{"compound": "amorphous-phase InGaZnO4", "system": "O atom (bonded to 1 In, 2 Ga and 1 Zn; 3.43 Å from the defect) at interstitial H (charge +1; as a hydroxyl; nearest metals Ga at 2.4 Å, Zn at 2.4 Å, Zn at 2.5 Å, Zn at 2.8 Å and Ga at 2.9 Å)", "method": "LAK on r2SCAN geometries", "remark": "such values missed their lab check; a learned potential made the glass", "C_Q (e²qQ/h) of ¹⁷O [MHz]": -2.43}